First-principles data

r²SCAN predicts that orthorhombic CrPd₃Au₂ (Cmmm, no. 65) has a maximum local spin magnetic moment μ_spin within a sphere of 3.53 μ_B.

r²SCAN predicts that tetragonal Y₂Cu₄InGe₃ (P4̄m2, no. 115) has a number of 5p electrons per indium atom in filled states of 2.4, a band center ε_5p − EF of occupied In states of -3.88 eV, a number of 4s electrons per germanium atom in filled states of 1.4, a band center ε_4s − EF of occupied Ge states of -9.08 eV, a number of 4p electrons per germanium atom in filled states of 3.3 and a band center ε_4p − EF of occupied Ge states of -3.30 eV.

r²SCAN predicts that monoclinic Nd₂B₅ (C2/c, no. 15) has a ρλ product along the least favorable axis of 54.8 ×10⁻¹⁶ Ω m² and a spin polarisation of the current of -1 %.

r²SCAN shifted to the HSE06 gap gives monoclinic KLiYF₅ (KLYF) (P2₁/c, no. 14) an energy at which direct absorption first reaches 1 per micrometre of 9.63 eV, a calculated optical absorption onset relative to Eg of 0.06 eV, an energy at which direct absorption first reaches 10 per micrometre of 10.41 eV, a direct-transition absorption coefficient α(589 nm) of 0.00 per μm and a theoretical maximum power conversion efficiency of a 0.5 μm thick solar cell from direct absorption of 0.0 %.

r²SCAN + spin-orbit coupling gives hexagonal ZnTe (zinc telluride) (P6₄22, no. 181) a SOC-induced valence-band spin splitting of 120 meV, a coefficient α of the SOC-induced valence-band spin splitting of 0.47 eV Å and a magnitude of the conduction-band spin splitting of 0.00 meV.

r²SCAN+rVV10 predicts that monoclinic Na₂Ca₃PaTe₆ (C2/m, no. 12) has an E above hull of 9 meV/atom, a cohesive energy Ec of 4.10 eV per atom, a density of 5.05 g/cm^3 and a ΔEf with SOC of -1.529 eV per atom.

r²SCAN gives orthorhombic Mg₃Ni₆Si₅ (Pmmn, no. 59) an optical absorption per unit volume of a small spherical particle in water between 400 and 700 nm of 18 μm²/μm³ and an optical absorption per unit volume of a small spherical particle in water between 700 and 1350 nm of 6.3 μm²/μm³.

r²SCAN + spin-orbit coupling gives MgSc2O4 (Fd-3m) a r2SCAN Eg w/ SOC of 4.45 eV.